Calculated properties

Compound, Symmetry, Functional, Result
La2Zn2InGa, P3m1, r2SCAN meta-GGA, G 41.2 GPa; tensile modulus 101 GPa; negative ratio of transverse to axial strain 0.23; ρ 6.70 g/cm³; bulk modulus 60.9 GPa; universal elastic anisotropy (AU) 0.47
ZnIn, P63/mmc, r2SCAN meta-GGA, "Drude plasma energy ħΩ_p 8.30 eV; rms Fermi velocity ⟨v_F²⟩^(1/2) 13.6 ×10⁵ m/s; ρ0 × λ 10.0 ×10⁻¹⁶ Ω m²; ωp,min 7.80 eV; maximum plasma energy ħω_p 8.54 eV; product of bulk resistivity and mean free path (ρ0λ) along the optimal axis 9.49 ×10⁻¹⁶ Ω m²"